Calculated properties

[r2SCAN meta-GGA] H6 Mg2 Sr1 (P4/mmm): bulk modulus = 44 GPa
[r2SCAN meta-GGA] CuFeSe2 (I-42d): bulk modulus = 70 GPa
[r2SCAN+rVV10] Cs2HgS2 (Pbam): bulk modulus = 18 GPa
[r2SCAN meta-GGA] Ag10 O14 W3 (P2): bulk modulus = 80 GPa
[r2SCAN meta-GGA] K2GaAlS4 (I-4): bulk modulus = 35 GPa
[r2SCAN meta-GGA] V2Mn2Fe2Si5 (Ibam): bulk modulus = 169 GPa
[r2SCAN+U] LiMnO2 (I41/a): bulk modulus = 116 GPa
[r2SCAN+U] H3 Mn4 O8 (Pm): bulk modulus = 106 GPa
[r2SCAN meta-GGA] antiperovskite Ni3InN: bulk modulus = 203 GPa
[r2SCAN meta-GGA] Ca1 P2 Zr1 (R-3m): bulk modulus = 86 GPa
[r2SCAN meta-GGA] Ga3 Mn5 Pd4 (P4/mmm): bulk modulus = 122 GPa
[r2SCAN+U+rVV10] Bi3 Cu1 O6 (P2/m): bulk modulus = 101 GPa
[r2SCAN+U] Mo2 O7 Si2 (P2_1/c): bulk modulus = 153 GPa
[r2SCAN meta-GGA] B1 Fe4 Sm1 (P6/mmm): bulk modulus = 145 GPa
[DFT (PBEsol)] Fe2Be (Cmcm): bulk modulus = 184 GPa
[r2SCAN meta-GGA] InGa7As8 (F-43m): bulk modulus = 70 GPa
[r2SCAN meta-GGA] MnTiN (P4/mmm): bulk modulus = 144 GPa
[r2SCAN meta-GGA] Gd2Mo3O12 (C2/c): bulk modulus = 76 GPa
[r2SCAN meta-GGA] Ca1 Co1 N1 (P4_2/mmc): bulk modulus = 109 GPa
[r2SCAN meta-GGA] cubic perovskite SrCoO3: bulk modulus = 157 GPa
[r2SCAN meta-GGA] Au1 Ba2 O8 P2 (C2/m): bulk modulus = 63 GPa
[r2SCAN meta-GGA] S4 Sn1 Te1 (P2/c): bulk modulus = 22 GPa
[r2SCAN meta-GGA] C1 Ti2 (R-3m): bulk modulus = 143 GPa
[r2SCAN meta-GGA] Mn2 O8 Si3 (P222_1): bulk modulus = 51 GPa